First-principles data

r2SCAN meta-GGA gives Ba5Os3O15Cl [P63cm] (at 300 K) a cubic anharmonic force as a percentage of the harmonic force at classical thermal displacements of 17, a four-phonon share of heat-carrying phonon scattering in per cent of 10 and a percentage of lattice thermal conductivity from wave-like tunnelling of 29. r2SCAN meta-GGA predicts that monoclinic Cu3V2O8 [P21/c] (T = 600 K) has a cubic anharmonic force as a percentage of the harmonic force at classical thermal displacements of 23, a four-phonon share of heat-carrying phonon scattering in per cent of 17 and a percentage of lattice thermal conductivity from wave-like tunnelling of 24. r2SCAN meta-GGA gives hexagonal Mn3Ge [P63/mmc] (at 600 K) a cubic anharmonic force as a percentage of the harmonic force at classical thermal displacements of 23, a four-phonon share of heat-carrying phonon scattering in per cent of 21 and a percentage of lattice thermal conductivity from wave-like tunnelling of 13. r2SCAN+U gives trigonal Ba3NiSn2O9 [P-3m1] (T = 600 K) a cubic anharmonic force as a percentage of the harmonic force at classical thermal displacements of 29, a four-phonon share of heat-carrying phonon scattering in per cent of 12 and a percentage of lattice thermal conductivity from wave-like tunnelling of 29. r2SCAN meta-GGA gives TiSi2-type TiGe2 (T = 300 K) a cubic anharmonic force as a percentage of the harmonic force at classical thermal displacements of 16, a four-phonon share of heat-carrying phonon scattering in per cent of 6 and a percentage of lattice thermal conductivity from wave-like tunnelling of 2. r2SCAN meta-GGA predicts that triclinic LuMoO4Cl [P-1] (T = 600 K) has a cubic anharmonic force as a percentage of the harmonic force at classical thermal displacements of 20, a four-phonon share of heat-carrying phonon scattering in per cent of 24 and a percentage of lattice thermal conductivity from wave-like tunnelling of 26. r2SCAN meta-GGA gives orthorhombic ZnMnScS4 [Imma] (T = 300 K) a cubic anharmonic force as a percentage of the harmonic force at classical thermal displacements of 21, a four-phonon share of heat-carrying phonon scattering in per cent of 7 and a percentage of lattice thermal conductivity from wave-like tunnelling of 6. r2SCAN meta-GGA gives MgZrN2 [R-3m] (at 600 K) a cubic anharmonic force as a percentage of the harmonic force at classical thermal displacements of 17, a four-phonon share of heat-carrying phonon scattering in per cent of 12 and a percentage of lattice thermal conductivity from wave-like tunnelling of 6. r2SCAN+U gives beta-NaFeO2 (T = 600 K) a cubic anharmonic force as a percentage of the harmonic force at classical thermal displacements of 29, a four-phonon share of heat-carrying phonon scattering in per cent of 16 and a percentage of lattice thermal conductivity from wave-like tunnelling of 15. r2SCAN meta-GGA predicts that tetragonal LaOCl [P4/nmm] (at 600 K) has a cubic anharmonic force as a percentage of the harmonic force at classical thermal displacements of 19, a four-phonon share of heat-carrying phonon scattering in per cent of 14 and a percentage of lattice thermal conductivity from wave-like tunnelling of 8. r2SCAN meta-GGA predicts that cubic PtS2 [Fd-3m] (T = 600 K) has a cubic anharmonic force as a percentage of the harmonic force at classical thermal displacements of 18, a four-phonon share of heat-carrying phonon scattering in per cent of 8 and a percentage of lattice thermal conductivity from wave-like tunnelling of 1. r2SCAN meta-GGA gives orthorhombic Sr2SnSe3F2 [Pnma] (T = 300 K) a cubic anharmonic force as a percentage of the harmonic force at classical thermal displacements of 20, a four-phonon share of heat-carrying phonon scattering in per cent of 14 and a percentage of lattice thermal conductivity from wave-like tunnelling of 24. r2SCAN meta-GGA predicts that Cs4CaMg3F12 [R-3m] (at 600 K) has a cubic anharmonic force as a percentage of the harmonic force at classical thermal displacements of 30, a four-phonon share of heat-carrying phonon scattering in per cent of 17 and a percentage of lattice thermal conductivity from wave-like tunnelling of 39. r2SCAN+U predicts that Ni2GaSbO6 [R3] (at 600 K) has a cubic anharmonic force as a percentage of the harmonic force at classical thermal displacements of 20, a four-phonon share of heat-carrying phonon scattering in per cent of 8 and a percentage of lattice thermal conductivity from wave-like tunnelling of 8. r2SCAN meta-GGA gives orthorhombic FeCo2B [Pnma] (T = 600 K) a cubic anharmonic force as a percentage of the harmonic force at classical thermal displacements of 21, a four-phonon share of heat-carrying phonon scattering in per cent of 11 and a percentage of lattice thermal conductivity from wave-like tunnelling of 8. r2SCAN meta-GGA predicts that orthorhombic BiAuO3 [Pbcm] (T = 300 K) has a cubic anharmonic force as a percentage of the harmonic force at classical thermal displacements of 15, a four-phonon share of heat-carrying phonon scattering in per cent of 18 and a percentage of lattice thermal conductivity from wave-like tunnelling of 23. r2SCAN meta-GGA predicts that orthorhombic Al4GeS7 [Pmn21] (T = 300 K) has a cubic anharmonic force as a percentage of the harmonic force at classical thermal displacements of 18, a four-phonon share of heat-carrying phonon scattering in per cent of 32 and a percentage of lattice thermal conductivity from wave-like tunnelling of 43. r2SCAN meta-GGA gives Sr3Al2WO9 [P-3m1] (at 300 K) a cubic anharmonic force as a percentage of the harmonic force at classical thermal displacements of 12, a four-phonon share of heat-carrying phonon scattering in per cent of 7 and a percentage of lattice thermal conductivity from wave-like tunnelling of 10. r2SCAN+rVV10 gives trigonal GaSiS3 [P-31m] (T = 600 K) a cubic anharmonic force as a percentage of the harmonic force at classical thermal displacements of 21, a four-phonon share of heat-carrying phonon scattering in per cent of 12 and a percentage of lattice thermal conductivity from wave-like tunnelling of 16. r2SCAN+U predicts that cubic Tm2Mn2O7 [Fd-3m] (T = 600 K) has a cubic anharmonic force as a percentage of the harmonic force at classical thermal displacements of 18, a four-phonon share of heat-carrying phonon scattering in per cent of 18 and a percentage of lattice thermal conductivity from wave-like tunnelling of 30. r2SCAN+U predicts that triclinic Zn2MnSbO6 [P1] (T = 600 K) has a cubic anharmonic force as a percentage of the harmonic force at classical thermal displacements of 21, a four-phonon share of heat-carrying phonon scattering in per cent of 17 and a percentage of lattice thermal conductivity from wave-like tunnelling of 23. r2SCAN+rVV10 gives mitrofanovite Pt3Te4 (T = 600 K) a cubic anharmonic force as a percentage of the harmonic force at classical thermal displacements of 25, a four-phonon share of heat-carrying phonon scattering in per cent of 11 and a percentage of lattice thermal conductivity from wave-like tunnelling of 2. r2SCAN meta-GGA gives MgIn2N2 [R-3m] (at 300 K) a cubic anharmonic force as a percentage of the harmonic force at classical thermal displacements of 17, a four-phonon share of heat-carrying phonon scattering in per cent of 7 and a percentage of lattice thermal conductivity from wave-like tunnelling of 2. r2SCAN+rVV10 predicts that rhombohedral TiP2Se6 [R3] (T = 600 K) has a cubic anharmonic force as a percentage of the harmonic force at classical thermal displacements of 24, a four-phonon share of heat-carrying phonon scattering in per cent of 11 and a percentage of lattice thermal conductivity from wave-like tunnelling of 5. r2SCAN+rVV10 gives Rb3Ce2YTe6 [C2/m] (at 300 K) a cubic anharmonic force as a percentage of the harmonic force at classical thermal displacements of 21, a four-phonon share of heat-carrying phonon scattering in per cent of 10 and a percentage of lattice thermal conductivity from wave-like tunnelling of 8. r2SCAN meta-GGA gives monoclinic Ag2Ga2GeO6 [C2/m] (T = 600 K) a cubic anharmonic force as a percentage of the harmonic force at classical thermal displacements of 20, a four-phonon share of heat-carrying phonon scattering in per cent of 16 and a percentage of lattice thermal conductivity from wave-like tunnelling of 8. r2SCAN+U gives rhombohedral NiMn2Ti3(PO4)6 [R3] (T = 300 K) a cubic anharmonic force as a percentage of the harmonic force at classical thermal displacements of 13, a four-phonon share of heat-carrying phonon scattering in per cent of 15 and a percentage of lattice thermal conductivity from wave-like tunnelling of 31. r2SCAN+rVV10 predicts that tetragonal InAsS4 [I-4] (T = 300 K) has a cubic anharmonic force as a percentage of the harmonic force at classical thermal displacements of 17, a four-phonon share of heat-carrying phonon scattering in per cent of 13 and a percentage of lattice thermal conductivity from wave-like tunnelling of 2. r2SCAN meta-GGA predicts that hexagonal FeSn (T = 600 K) has a cubic anharmonic force as a percentage of the harmonic force at classical thermal displacements of 23, a four-phonon share of heat-carrying phonon scattering in per cent of 17 and a percentage of lattice thermal conductivity from wave-like tunnelling of 5. r2SCAN+rVV10 gives B1 PbTe (T = 300 K) a cubic anharmonic force as a percentage of the harmonic force at classical thermal displacements of 27, a four-phonon share of heat-carrying phonon scattering in per cent of 20 and a percentage of lattice thermal conductivity from wave-like tunnelling of 6. r2SCAN meta-GGA predicts that orthorhombic CuSi2P3 [Imm2] (T = 600 K) has a cubic anharmonic force as a percentage of the harmonic force at classical thermal displacements of 23, a four-phonon share of heat-carrying phonon scattering in per cent of 12 and a percentage of lattice thermal conductivity from wave-like tunnelling of 1. r2SCAN meta-GGA gives monoclinic MgB2O4 [C2/c] (T = 600 K) a cubic anharmonic force as a percentage of the harmonic force at classical thermal displacements of 15, a four-phonon share of heat-carrying phonon scattering in per cent of 12 and a percentage of lattice thermal conductivity from wave-like tunnelling of 10.